Calculated properties

We ran r2SCAN on YbIn2 (P63/mmc) and found that its λ_dip (reflectance) is 420 nm and its minimum reflectance of the dip is 60 %. We ran r2SCAN+rVV10 on Li3At2Cl (Imm2) and found that its density of states effective mass for electrons is 0.32 m0, its effective DOS Nc (T = 300 K) is 4.6e+18 cm⁻³, its splitting between the lowest and second-lowest conduction bands is 1.53 eV, its effective mass of a hole (m*h) is 0.91 m0, its effective hole mass for density of states calculations is 1.6 m0 and its effective valence band density of states (300 K) is 5e+19 cm⁻³. We ran r2SCAN+U on MgGaCrO4 (P4122) and found that its mean atoms-in-molecules (AIM) basin volume for Mg is 5.2 Å^3, its mean atoms-in-molecules (AIM) basin volume for Ga is 6.9 Å^3, its mean atoms-in-molecules (AIM) basin volume for Cr is 7.7 Å^3 and its mean atoms-in-molecules (AIM) basin volume for O is 13.2 Å^3. We ran r2SCAN on VCrNiPt (Pmmm) and found that its D(EF) with spin-orbit interaction is 0.75 per eV per atom and its atomisation energy per atom including spin-orbit effects is 4.79 eV per atom. We ran r2SCAN on Rh2Ir2Cu (P-3m1) and found that its resistivity × MFP, worst axis is 7.46 ×10⁻¹⁶ Ω m². We ran r2SCAN on SrAgAuZn2 (Imm2) and found that its 4d-projected local density of states at the Fermi level per eV per strontium atom is 0.49, its 4d-projected local density of states at the Fermi level per eV per silver atom is 0.034, its 5d-projected local density of states at the Fermi level per eV per gold atom is 0.043 and its 3d-projected local density of states at the Fermi level per eV per zinc atom is 0.005. When NpFe2Si2 (I4/mmm) is calculated with r2SCAN, the D(EF) with spin-orbit interaction is 0.54 per eV per atom. When Cs2SiOS2 (P-1) is calculated with r2SCAN+rVV10, the average Cs Bader charge is 0.83 e, the average Si Bader charge is 2.99 e, the average O Bader charge is -1.69 e and the average S Bader charge is -1.48 e.